Computed values

1. isolated slab with 12 metal-atom layers built from bulk ferroelectric Pca21 HfO2 in the (100) orientation, bare slab, polar direction along c: r2SCAN+rVV10 (remark: not checked against measurements) surface energy (mean of both faces) 1.99 J/m², energy relative to the bulk monoclinic (P21/c) phase 306.7 meV per cation, energy of the crystal that it was cut from relative to the bulk monoclinic (P21/c) phase 44.8 meV per cation, magnitude of the difference between its faces' vacuum levels 0.00 eV
2. freestanding (110)-oriented monoclinic ZrO2 (P21/c) thin film with a thickness of 16 cation layers, no adsorbates: r2SCAN+rVV10 (remark: not checked against measurements) surface energy (mean of both faces) 1.72 J/m², energy relative to the bulk monoclinic (P21/c) phase 257.9 meV per cation, magnitude of the difference between its faces' vacuum levels 0.00 eV
3. freestanding (010)-oriented monoclinic Hf0.5Zr0.5O2 (P21/c) thin film with a thickness of 6 cation layers, alternating Hf/Zr planes, (1×2) surface cell, no adsorbates: r2SCAN+rVV10 (remark: not checked against measurements) surface energy (mean of both faces) 1.69 J/m², energy relative to the bulk monoclinic (P21/c) phase 466.3 meV per cation, magnitude of the difference between its faces' vacuum levels 0.02 eV